Task: estimate the GGA-PBEsol result for the (100) surface of Zn3Sb2 [P-1] (8.4 Å film).
Answer: ionisation energy 4.34 eV

Task: estimate the r²SCAN result for a neutral N interstitial in NbIn [I4/mmm] (24-atom cell).
Answer: displacement d_max of the most displaced host atom 0.231 angstrom

Task: estimate the PBEsol+DMFT result for Rb2NiCl5 [I4mm].
Answer: largest lasting magnetic moment of any d shell in the paramagnetic regime 1.022 Bohr magnetons and largest instantaneous d-shell moment m_inst 1.380 Bohr magnetons

Q: What does PET-OMAD-S (machine-learned potential) give for Zr4N4TeSe [C2/m]?
A: The volume is 15.7 Å3/atom.

Task: estimate the r²SCAN result for neutral vanadium on the Si site (10-fold site) in V2WSi6 [C222] (36-atom cell, from the pure elements).
Answer: E_form 1.12 eV

Task: estimate the DFT-LDA result for the (100) surface of Sc5Bi [Cmmm] (4.5 Å film) (remark: doubtful: it includes the strain energy of another functional's geometry).
Answer: E_surf 1.33 J/m²

Task: estimate the GGA-PBEsol result for a (100) film of Ag4In5 (about 10 Å thick, with Au for the outermost In) (remark: doubtful: the cells may differ in a second way, such as a distortion that only some of them made, so their differences needn't come from the stated change).
Answer: vacuum work function 4.29 eV

Task: estimate the PET-OMAD-S (machine-learned potential) result for the (001) surface of ZnSe [Pmmn] (8.0 Å film).
Answer: E_surf 1.05 J/m²
As measured, ZnSe (F-43m) has a surface energy of 0.6 J/m² ((110) face, fracture energy, fracture experiments).